Q: What does r2SCAN+rVV10 on rev-vdW-DF2 geometries give for an ordered monolayer of the thiol C10H5F17S (R-SH → RS* + ½ H2, R = 1H,1H,2H,2H-perfluorodecyl) on unmodified NiAl (110) surface (molecular coverage 2.47 nm⁻², 2 per periodic cell) (remark: not checked against measurements)?
A: The per-molecule reaction energy ΔEr (from the uncoated surface and gaseous reactant, ΔEr < 0 favorable) is -1.98 eV and the bare-substrate work function is 4.86 eV.

Q: What does DLPNO-CCSD(T)/CBS//B3LYP-D4 plus ωB97M-V/SMD solvation give for aqueous acid attack by H3O⁺ on cluster-modeled SiO2 (SiF3-OSi(OH)3) with hydrolytic Si-O bond rupture (cluster-continuum, 1 added explicit waters, etchant at 1 M, addition–elimination via an adduct) (remark: this method missed its lab check; the change with temperature is unreliable; a lower path may exist; with so few waters the barrier may be far off)?
A: The log10 k (Eyring, per bond, k in s⁻¹, 80 °C, 1 M etchant) is -5.0 and the log10 k (Eyring, per bond, k in s⁻¹, 160 °C, 1 M etchant) is -3.3.

Task: estimate the r2SCAN+rVV10 result for AA-stacked bilayer 1T-MgCl2 (sites labeled bottom to top, uppercase for anions and lowercase for cations) (remark: not checked against measurements).
Answer: energy of the top of the valence band measured from the vacuum level on the upper side, at 0.21 of the distance from Γ to K -8.565 eV, contribution of layer 1 from the bottom to the valence band maximum 50 % and contribution of layer 2 from the bottom to the valence band maximum 50 %

Task: estimate the HSE06-D3(BJ)//r2SCAN+rVV10 result for the reaction SiH2CH3* + H* → SiH2* + CH4(g) (elimination from an adsorbed fragment; the group's CH3 leaves with the other site's H) at two bonded surface atoms (Ge-SiH2CH3 and Ge-H) on H/Ge(110) surface, H-covered everywhere but the reaction site (surface cell area 1.36 nm²) (remark: not checked against measurements; other bonds change too).
Answer: reverse activation energy from the adsorbed products 1.23 eV